Simulation summary

Within r2SCAN meta-GGA, Al₂CuPSe₂ in I-4m2, No. 119 is found to have a directionally averaged hole effective mass (harmonic mean) of 0.547 m0.
InScSe₃ in R3m, No. 160 was studied in vdW-DF, where its volume per atom equals 29 Å3/atom.
PbGe3 in P-4m2 (-1% biaxial strain in the (110) plane) was studied in DFT (PBEsol), where its electronic density of states near the Fermi level (within about 0.2 eV) equals 0.115 states/eV per atom, its elastic strain energy equals 1.304 meV atom⁻¹ and its mean biaxial stress (tension positive) equals -0.793 GPa.
Within DFT-LDA, cobalt monoboride in Pnma, No. 62 (+4.5% shear strain between [100] and [010]) (remark: doubtful: the average over energy may be far from the value at the Fermi level itself, and can even change the other way) is found to have an electronic density of states near the Fermi level (within about 0.2 eV) of 0.200 states/eV per atom.
Within DFT (PBEsol), Sn₃Mg₄ in Immm, No. 71 (at 1 GPa) is found to have a volume per atom of 23 Å3/atom.
Within DFT (PBEsol), NiPdPtFe₅ in Amm2, No. 38 (-0.5% biaxial strain in the (001) plane) is found to have a lattice parameter a of 3.644 Å, a b lattice parameter of 7.359 Å, a cell parameter along the c axis of 7.266 Å, a density of 10.90 g/cm3, an average distance from each atom to its closest neighbor of 2.564 Å and a d_min(Pt–first shell) of 2.561 Å.
Within rVV10, C₄₆H₂₆Br₆N₈O₁₂ in P-1, No. 2 is found to have a lattice parameter a of 9.962 Å, a b lattice parameter of 10.10 Å, a cell parameter along the c axis of 12.02 Å, a density of 2.035 g/cm3, an average distance from each atom to its closest neighbor of 1.223 Å and a d_min(C–first shell) of 1.086 Å.
Within r2SCAN meta-GGA, LiVTe2 in P63/mmc is found to have a CBM effective mass of 0.95 m0.
Within HSE06+D3, C52H32N6 in P-1 is found to have a longest C bond length in the first coordination shell of 1.478 Å.
Ru3PtNi2 in Pmma was studied in SevenNet-0 (machine-learned potential), where its Hill shear modulus equals 54.02 GPa, its Young's modulus E in the Hill approximation equals 150.5 GPa, its isotropic Poisson ratio (VRH) equals 0.393, its longitudinal sound speed in the polycrystalline material equals 4.903 km s⁻¹, its S-wave velocity of the polycrystalline material equals 2.058 km s⁻¹ and its Debye temperature Θ_D from the average sound velocity equals 292.0 K.
Bi₂SeO₆ in Ccce, No. 68 was studied in HSE12s, where its calculated E_g (direct) equals 3.610 eV and its median of the energy distribution of optical transitions equals 7.935 eV.
Within HSE06 hybrid DFT, SnNiPd₂ in P4/mmm, No. 123 is found to have an average v_F of 2.587 10⁵ m/s, a Hill shear modulus of 66.60 GPa, a Young's modulus E in the Hill approximation of 176.5 GPa, a c11 of 236.2 GPa, a c12 of 135.1 GPa and a c13 of 132.3 GPa.
aluminium tetraoxycarbide in Cmc2₁, No. 36 (+0.5% uniaxial strain along [001]) was studied in HSE06@PBE, where its calculated band gap equals 5.1 eV.
Within HSE06+D3(BJ), TaSn3Te8 in P-3m1 is found to have an electronic density of states near the Fermi level (within about 0.4 eV) of 0.325 states/eV per atom.
Within DFT-LDA, CoAgRu in Pmm2, No. 25 (on the lattice of RuIrCo) is found to have a calculated band gap of 0.0 eV.
Within v2-sregTM, GePTe₃ in R-3, No. 148 is found to have a calculated band gap of 0.2 eV.
Within r²SCAN+D3(BJ), Sb₄Se₃ in R-3m, No. 166 is found to have a volume per atom of 28 Å3/atom.
Cd₂PbSeTe₂ in P3m1, No. 156 (at 2 GPa) was studied in HSE06 hybrid DFT, where its lattice parameter a equals 4.499 Å, its cell parameter along the c axis equals 23.84 Å, its density equals 6.088 g/cm3, its average distance from each atom to its closest neighbor equals 2.784 Å, its d_min(Te–first shell) equals 2.766 Å and its longest Te bond length in the first coordination shell equals 3.196 Å.
CsAu2As in Cmcm was studied in PET-MAD-S 1.6+D3(BJ) (machine-learned potential), where its ΔE_f equals -0.4 eV per atom.
Sb₂SSeTe in C2/m, No. 12 (-3% biaxial strain in the (100) plane) was studied in PET-OMat-S+D3(BJ) (machine-learned potential), where its volume per atom equals 27 Å3/atom.
Within DFT (PBEsol), ordered InP₀.₄As₀.₄Sb₀.₂ in R3m, No. 160 is found to have a calculated band gap of 0.0 eV.
ordered Ir₃Sn₀.₅Ge₀.₅ in P4/nbm, No. 125 was studied in SevenNet-l3i5 (machine-learned potential), where its compression modulus equals 301 GPa.
In₂PtLu₆ in P-62m, No. 189 was studied in PET-OMat-S (machine-learned potential), where its c44 equals 35.41 GPa, its isotropic Poisson ratio (VRH) equals 0.321, its longitudinal sound speed in the polycrystalline material equals 2.912 km s⁻¹, its S-wave velocity of the polycrystalline material equals 1.496 km s⁻¹ and its Debye temperature Θ_D from the average sound velocity equals 168.1 K.
ZrPbP₂O₈ in C2/m, No. 12 was studied in r²SCAN0, where its calculated E_g (direct) equals 7.048 eV.
Hf2Ag2ZnF14 in C2/m was studied in B1WC, where its calculated E_g (direct) equals 1.601 eV.
Within MACE-MPA-0 (machine-learned potential), ordered Ge₀.₄Si₀.₆ in Imma, No. 74 (-2% biaxial strain in the (010) plane) is found to have an elastic strain energy of 9.165 meV atom⁻¹ and a mean biaxial stress (tension positive) of -3.503 GPa.
Within PET-OMat-S (machine-learned potential), Ni₃SnS₄ in P-43m, No. 215 is found to have a longitudinal sound speed in the polycrystalline material of 3.601 km s⁻¹, a S-wave velocity of the polycrystalline material of 1.873 km s⁻¹ and a Debye temperature Θ_D from the average sound velocity of 240.1 K.
Within WC, RuSr₃O₆ in C2/m, No. 12 (-1.5% uniaxial strain along [100]) is found to have an electronic density of states near the Fermi level (within about 0.2 eV) of 0.482 states/eV per atom, a spin polarization around the Fermi energy of 93.33 % and a largest single-site spin moment (m_max) of 1.216 μ_B.
NiCo₃ in I4/mmm, No. 139 was studied in PET-OMat-S (machine-learned potential), where its c44 equals 141.9 GPa, its isotropic Poisson ratio (VRH) equals 0.271, its longitudinal sound speed in the polycrystalline material equals 5.784 km s⁻¹, its S-wave velocity of the polycrystalline material equals 3.244 km s⁻¹ and its Debye temperature Θ_D from the average sound velocity equals 485.9 K.
Within HSE12, CdZn2STe2 in C222 (-1% biaxial strain in the (001) plane) is found to have a calculated band gap of 0.9 eV.
Mg₄Ir₃ in R-3m, No. 166 (on the lattice of Ir3In4) was studied in HSE06 hybrid DFT, where its electronic density of states near the Fermi level (within about 0.2 eV) equals 0.612 states/eV per atom.
Within PBEsol+D3(BJ), AsOF in P2₁, No. 4 is found to have a directionally averaged hole effective mass (harmonic mean) of 1.836 m0.